First-principles data

| compound | system | theory | remark | site-to-site jump distance across the barrier [Å] | largest net host-atom displacement for the hop across the barrier [Å] | single-hop migration barrier from the shallower site (coarser settings) [eV] | hopping barrier for that one jump from its deeper minimum, using coarser settings [eV] |
|---|---|---|---|---|---|---|---|
| H-containing amorphous SiBCN (8 at.% H, simulated as Si$_{28}$B$_{24}$N$_{54}$C$_{8}$H$_{10}$) | one Ar atom, at the limiting constriction of one cell, ringed by 5 Si, 4 B, 1 C and 8 N atoms, centre 1.71 Å from the nearest atom of the unperturbed matrix, nearest contact Ar–H at 1.91 Å | r2SCAN+rVV10 | the glass is a bond-switching model | 3.7 | 0.8 | 0.05 | 0.95 |
| non-crystalline SiO$_{2}$ | one CO2 molecule, diffusion bottleneck of a single cell, in an Si7O7 ring, centered 2.06 Å from the closest atom of the guest-free glass, closest contact d(C–O) = 2.55 Å | r2SCAN+rVV10 | a learned potential made the glass | 4.7 | 0.6 | 0.37 | 0.85 |